1. Sm2Fe4Co13 (space group R3m): r2SCAN intermediate principal plasma energy normalized to the largest 0.94, planar-surface α_s 37 %, visible light transmission (VLT) at 10 nm film thickness 18 %, −ε′/ε″ (633 nm) 0.04, optical reflectance for 633 nm light 58 %, ΔR between polarizations at 633 nm 0 points
2. In7AlAs8 (space group F-43m): r²SCAN+rVV10, harmonic lowest r2SCAN vibrational frequency among modes that double the unit cell (negative for an imaginary mode) 37 cm-1, maximum Γ-point phonon frequency ω_max (r²SCAN, no non-analytic term correction) 322 cm-1, r2SCAN wavenumber of the lowest Γ-point optical phonon (negative when imaginary) 42 cm-1, average phonon frequency (r2SCAN) 158 cm-1, r2SCAN ZPE 29.3 meV atom⁻¹, ω_upper/ω_lower of the lowest phonon gap (r2SCAN+vdW, 1 for no gap) 1.06